{"formula": "wurtzite ZnTe", "sg": "P6_3mc, #186", "xc": "DFT (LDA)", "mean electron mass [m_e]": 0.07, "measured": "ZnTe (F-43m): electron mass 0.12 m_e (average weighted mass)"}
{"formula": "ordered Sn2.5Si0.5N4", "sg": "R-3m, #166", "xc": "AK13", "mean electron mass [m_e]": 0.15}
{"formula": "Ag3AsS3", "sg": "R3c", "xc": "DFT (PBEsol)", "mean electron mass [m_e]": 0.46}
{"formula": "AgCuAl2S4", "sg": "I-42m, #121", "xc": "DFT (r2SCAN)", "mean electron mass [m_e]": 0.25}
{"formula": "K2SCl4Br2", "sg": "I4/mmm, #139", "xc": "SCAN", "mean electron mass [m_e]": 0.51}
{"formula": "W2RuCo2Si4", "sg": "P3m1, #156", "xc": "hybrid DFT (HSE06)", "mean electron mass [m_e]": 0.79}
{"formula": "Cs3Tl2GaO6", "sg": "C2/m, #12", "case": "biaxially strained by +1.5% in the (010) plane, cell otherwise fixed", "xc": "HLE16", "mean electron mass [m_e]": 0.43}
{"formula": "Zr3Pt2NiGe3", "sg": "P3m1, #156", "case": "biaxially strained by +0.5% in the (11-20) plane", "xc": "DFT (PBEsol)", "remark": "doubtful", "mean electron mass [m_e]": 1.13}
{"formula": "LiAcFeH6", "sg": "P3m1, #156", "xc": "hybrid DFT (HSE06)", "mean electron mass [m_e]": 0.99}
{"formula": "C7H3F2N", "sg": "P21/m", "case": "at 3 GPa", "xc": "r2SCAN+D3(BJ)-ATM", "remark": "doubtful", "mean electron mass [m_e]": 2.04}
{"formula": "K4AuI2Cl", "sg": "Imma, #74", "xc": "DFT (r2SCAN)", "mean electron mass [m_e]": 0.77}
{"formula": "RbAlSbH", "sg": "P63mc", "xc": "DFT (r2SCAN)", "mean electron mass [m_e]": 0.36}
{"formula": "Mg3Nb2Se8", "sg": "C2/m, #12", "xc": "r2SCAN-L", "remark": "doubtful", "mean electron mass [m_e]": 1.79}
{"formula": "WS2", "sg": "P-6m2, #187", "case": "biaxially strained by -0.75% in the (0001) plane", "xc": "GFN1-xTB (tight binding)", "remark": "doubtful: it relaxed to a cell whose proportions differ from the given one's by over 8%", "mean electron mass [m_e]": 0.83}
{"formula": "LiCdSeH", "sg": "R-3m", "xc": "DFT (PBEsol)", "mean electron mass [m_e]": 0.19}
{"formula": "C7H5NS5", "sg": "P-1, #2", "case": "-0.5% strain applied along the [100] axis", "xc": "r2SCAN+D4", "mean electron mass [m_e]": 1.64}
{"formula": "ordered Ta0.25Nb0.75N", "sg": "Cm, #8", "xc": "revTPSS", "mean electron mass [m_e]": 0.47}
{"formula": "Sr2BiAsO2Te3", "sg": "Cm, #8", "xc": "mTASK", "remark": "doubtful", "mean electron mass [m_e]": 0.34}
{"formula": "Cd2GeO4", "sg": "I-42d, #122", "xc": "SG4", "mean electron mass [m_e]": 0.22, "measured": "Cd2GeO4 (amorphous): electron mass 0.33 m_e"}
{"formula": "InGa6P3As4", "sg": "R3m, #160", "case": "biaxially strained by +2% in the (0001) plane", "xc": "DFT (r2SCAN)", "mean electron mass [m_e]": 0.12}
{"formula": "Sr2GeO2Te2", "sg": "C2/m, #12", "case": "pressure: 1.5 GPa", "xc": "MGGAC", "mean electron mass [m_e]": 1.39}
{"formula": "MgB2Se4", "sg": "I4/m, #87", "xc": "DFT (PBEsol)", "mean electron mass [m_e]": 0.47}
{"formula": "YGa2AlN4", "sg": "I-4, #82", "xc": "DFT (PBEsol)", "mean electron mass [m_e]": 0.25}
{"formula": "CuGa2PS2", "sg": "I-4m2, #119", "case": "+3% strain applied along the [001] axis", "xc": "TM", "mean electron mass [m_e]": 0.16}